Simulation summary

Formula & Symmetry & System & Method & Remark & Result \\
\hline
Ca$_{2}$LaTaSe$_{6}$ & No. 148 & - & r²SCAN & doubtful & average high-frequency dielectric constant 8.742; n$_{∞}$ (orientational average) 2.957 \\
Ag$_{3}$TaSe$_{2}$Te$_{2}$ & No. 35 & - & WC & doubtful: it includes the strain energy of another functional's geometry & enthalpy of formation -0.27 eV per atom \\
1T-tin disulfide & - & (10$\bar{1}$0) in-plane biaxial strain of +0.8% & BEEF-vdW & - & elastic strain energy 0.560 meV/atom; avg. in-plane stress (+ = tension) 0.482 GPa \\
Ru$_{3}$RhSn$_{8}$ & No. 89 & (100) in-plane biaxial strain of -1% & PBEsol & - & c-axis lattice parameter 5.636 Å; D$_{calc}$ 9.866 g/cm³; average nearest-neighbor distance 2.761 Å; smallest first-neighbour distance of tin 2.753 Å; maximum first-shell bond length around tin 3.525 Å; lattice strain perpendicular to the (100) planes 0.720 % \\
BeZnTe2 & P-4m2 & -0.75% uniaxial strain along [001] & PBEsol & - & lowest Γ-point phonon frequency excluding acoustic modes (imaginary reported as negative) 71.49 cm^-1; average high-frequency dielectric constant 8.316; n$_{∞}$ (orientational average) 2.884 \\
LaCu$_{2}$Ga & No. 166 & - & HSE06 & - & mean density of states in a window of roughly ±0.2 eV centred on E$_{F}$ 0.475 states/eV per atom; mean carrier speed at the Fermi energy 5.596 10⁵ m/s; arithmetic mean of the Voigt and Reuss shear moduli 30.03 GPa; Young's modulus E in the Hill approximation 79.17 GPa; C11 141.3 GPa; C12 50.17 GPa \\
WC-type MoN & P-6m2 & +2.25% shear strain between [1-100] and [11-20] & SCAN+rVV10 & - & mean density of states in a window of roughly ±0.2 eV centred on E$_{F}$ 0.524 states/eV per atom; mean carrier speed at the Fermi energy 6.583 10⁵ m/s; elastic strain energy 3.735 meV/atom; shear stress 5.256 GPa \\
Zr$_{3}$Ti$_{6}$CN$_{2}$ & No. 12 & - & LDA & doubtful: it includes the strain energy of another functional's geometry & excess enthalpy over a mechanical mixture of Cmmm ZrTi$_{2}$N and Cmmm ZrTi$_{2}$C -4.048 meV/atom \\